Simulation summary

## the gas-phase protolysis Co(acac)2 + CH3CH(CH3)OH → Co(CH3CH(CH3)O)(acac) + Hacac, Hacac: acetylacetone (enol), acac: acetylacetonate
collision-limit rate theory on ωB97M-V//ωB97X-D3(BJ) results
remark: this method missed its lab check on rates; no saddle was found, and the real rate may be far lower
log10 of an upper limit on the reaction probability per collision at 100 °C in the high-pressure limit: -14.9
log10 of an upper limit on the reaction probability per collision at 200 °C in the high-pressure limit: -11.5
log10 of an upper limit on the reaction probability per collision at 300 °C in the high-pressure limit: -9.3
log10 of an upper limit on the reaction probability per collision at 400 °C in the high-pressure limit: -7.7

## amorphous In-Zn oxide (In:Zn = 1:2), O atom (bonded to 2 In and 1 Zn; to 2 In and 2 Zn without the defect; 2.94 Å from the defect) at interstitial H (charge -1; as a hydroxyl; nearest metals Zn at 2.5 Å, Zn at 2.5 Å, In at 2.7 Å, In at 2.9 Å and Zn at 3.0 Å)
r²SCAN results
remark: such values missed their lab check; a learned potential made the glass; it may ionize in a larger cell; metals trap two of the electrons, and in HSE06 such forms are almost never as stable as charge +1; includes a lasting rearrangement of the glass
nuclear quadrupole coupling constant C_Q of ¹⁷O: 3.58 MHz
electric-field-gradient (EFG) asymmetry η: 0.45

## amorphous InGaZnO4 surface at a coverage of 6.9 OH per nm², surface Ga atom (bonded to 3 O, and to N of the adsorbate; 1.0 Å below the adsorbate-free surface's top heavy atom) beside the adsorbed product of the step O-H* + O-Zr(NMe2)3* → (O)2Zr(NMe2)2* + HNMe2 (earlier: Zr(NMe2)4 binds at O-H and loses NMe2 as HNMe2), coverage 0.86 × 10¹⁴ cm⁻²
r2SCAN on r2SCAN+rVV10 geometries results
remark: one small patch, and a learned potential made the glass; the surface is metastable, as it has a lower form; the product may have lower forms
Ga Bader charge (ground state): 1.79 e
Ga Bader charge (core-hole state, incl. hole charge): 2.13 e

## amorphous In-Ga-Zn oxide (In:Ga:Zn = 1:4:1), Ga atom (with a share of the trapped electrons; neighbours O at 1.93, 1.94 and 1.94 Å; nearest metal Ga at 2.42 Å; 5.1 Å from the defect) at an O vacancy holding one H (charge -1; as H on metal; the missing O was bonded to 2 Ga; nearest metals Ga at 1.9 Å, Ga at 2.3 Å, Zn at 2.6 Å, Ga at 2.9 Å and Zn at 3.0 Å)
HSE06 ΔSCF on r2SCAN geometries results
remark: not checked against measurements; a learned potential made the glass; metals trap two of the electrons, and in HSE06 such forms are almost never as stable as charge +1; without the cell's charged background, about 0.2 eV higher per unit of positive charge
ΔBE(Ga 2p) relative to the Ga mean in the defect-free film: -0.26 eV

## a-InGaZnO (In:Ga:Zn = 2:3:1), In atom (neighbours O at 2.12, 2.12, 2.18, 2.19, 2.22 and 2.23 Å; nearest metal Ga at 3.14 Å; 2.6 Å from the defect) at interstitial H (charge +1; as a hydroxyl; nearest metals Ga at 2.5 Å, In at 2.6 Å, In at 2.8 Å, In at 2.8 Å and In at 3.1 Å)
LAK on r2SCAN geometries results
remark: such values missed their lab check, which had only other elements; a learned potential made the glass; the sign means little, as η is near 1
¹¹⁵In C_Q: 83 MHz
electric-field-gradient (EFG) asymmetry η: 0.91

## a-InGaZnO (In:Ga:Zn = 3:2:1), O atom (bonded to 2 In and 1 Ga; 2.69 Å from the defect) at interstitial H (charge +1; as a hydroxyl; nearest metals Ga at 2.5 Å, In at 2.6 Å, Ga at 2.6 Å, In at 2.7 Å and In at 2.8 Å)
r²SCAN results
remark: such values missed their lab check; a learned potential made the glass
nuclear quadrupole coupling constant C_Q of ¹⁷O: 4.80 MHz
electric-field-gradient (EFG) asymmetry η: 0.47

## cubic BAs (F-43m), Fe on B's site, net spin 5 μB at charge 0 and 4 μB at charge -1
r²SCAN results
remark: the spin is unsure; this method missed its lab check
transition level ε(-/0) measured from the VBM: 0.46 eV
transition level ε(-/0) measured down from the CBM: 0.92 eV

## β-Si3N4, carbon-on-silicon substitution paired with a hafnium-on-silicon substitution (C_Si–Hf_Si), total spin moment of 1 μB in the -1 charge state and 0 μB in the -2 charge state
DD-r2SCAN + one-dimensional multiphonon theory with HSE06 coupling results
remark: it has rearranged away from the named sites; the carrier changes its orbital on the way; one vibration describes it poorly; such values missed their lab check badly, and real capture can be far faster
direct NMP electron capture cross section, 300 K, charge state -1: 8.3e-18 cm²

## a-InGaZnO (In:Ga:Zn = 3:1:2), Zn atom (bonded to 4 O; 3.24 Å from the defect) at interstitial H (charge +1; as a hydroxyl; nearest metals Zn at 2.4 Å, In at 2.5 Å, Zn at 2.7 Å, In at 2.8 Å and Ga at 2.8 Å)
HSE06 on r2SCAN geometries results
remark: such values missed their lab check; a learned potential made the glass
QCC C_Q for Zn-67: -26.0 MHz

## V_Si near the SiO2/Si(001) interface, model 3, 3.4 Å on the Si side of interface 1, site bonded to 4 Si atoms
HISS results
remark: one site in one model; shallow levels aren't counted; a nearby site is lower; a lower state of another sort isn't counted; includes a wider rearrangement of the stack
energetically favored charge state with E_F at the VBM of silicon: 0.00 e
q at E_F = E_CBM of Si: -1 e

## amorphous oxide of Ga and Zn in the atomic ratio 1:2, Zn atom (bonded to 4 O; 2.86 Å from the defect) at interstitial H (charge -1; as H on metal; nearest metals Ga at 1.6 Å, Zn at 2.9 Å, Zn at 3.1 Å, Ga at 3.2 Å and Zn at 3.4 Å)
r²SCAN results
remark: such values missed their lab check; a learned potential made the glass; usually not the lowest form at this charge
QCC C_Q for Zn-67: 22.6 MHz
electric-field-gradient (EFG) asymmetry η: 0.51

## clean (110) surface of W, reaction Ta(NMe2)5 → Ta(NMe2)4* + NMe2* (dissociative adsorption), 1.13 nm² surface cell
RPBE//r2SCAN+rVV10 results
remark: not checked against measurements; other bonds change too
energy of the product relative to the separated reactants: 0.48 eV